First-principles data

[RPBE] W5Si3 (I4/mcm): adsorption energy of H by RPBE = -0.79 eV, adsorption energy of OH by RPBE = -1.261 eV, adsorption energy of H less that of OH by RPBE = 0.47 eV
[RPBE] Zr4SiN2 (Cmcm, no. 63), (130) slab: adsorption energy of H by RPBE = -1.27 eV
[RPBE] GdFeNi4 (P-6m2), (10-10) surface: adsorption energy of H by RPBE = -0.65 eV, adsorption energy of O by RPBE = -1.76 eV, adsorption energy of H less that of O by RPBE = 1.11 eV
[RPBE] YMg4Ga2 (P42/mnm, no. 136): adsorption energy of H by RPBE = -0.39 eV
[RPBE] LaPd5 (P6/mmm, no. 191), (0001) slab, slab: large: adsorption energy of H by RPBE = -0.545 eV
[RPBE] Co4Pd5 (I4/mmm), (301) surface: adsorption energy of H by RPBE = -0.32 eV, adsorption energy of OH by RPBE = -0.10 eV, adsorption energy of H less that of OH by RPBE = -0.22 eV
[RPBE] Co2Al5 (P63/mmc), (10-10) surface: adsorption energy of H by RPBE = -0.36 eV
[RPBE] MoCoB (Pnma, no. 62): adsorption energy of H by RPBE = -0.711 eV, adsorption energy of CO by RPBE = -1.80 eV, adsorption energy of H less that of CO by RPBE = 1.09 eV
[RPBE] WFe2 (P63/mmc), (0001) surface, slab: large: adsorption energy of H by RPBE = -0.69 eV
[RPBE] MgPd2Sn2 (Pmmn, no. 59), (010) slab: adsorption energy of H by RPBE = -0.13 eV, adsorption energy of OH by RPBE = -0.73 eV, adsorption energy of H less that of OH by RPBE = 0.60 eV
[RPBE] Ti3GaO (Cmcm, no. 63), (130) slab: adsorption energy of H by RPBE = -1.03 eV
[RPBE] Fe5Ga3 (Cmmm), (221) surface: adsorption energy of H by RPBE = -0.71 eV, adsorption energy of Cl by RPBE = -1.25 eV, adsorption energy of H less that of Cl by RPBE = 0.54 eV
[RPBE] Mg3ZnTe4 (I-42m, no. 121), (102) slab: adsorption energy of H by RPBE = 1.56 eV
[RPBE] Cu2HgSnTe2S2 (C2), (100) surface (remark: relaxed again to a volume 9% larger than its try's): adsorption energy of H by RPBE = 0.56 eV
[RPBE] MnZn2 (I41/amd), (116) surface: adsorption energy of H by RPBE = -0.44 eV, adsorption energy of OH by RPBE = -0.57 eV, adsorption energy of H less that of OH by RPBE = 0.13 eV
[RPBE] Hf3ZrN2 (C2/m, no. 12): adsorption energy of H by RPBE = -1.28 eV, adsorption energy of N by RPBE = -2.75 eV, adsorption energy of H less that of N by RPBE = 1.464 eV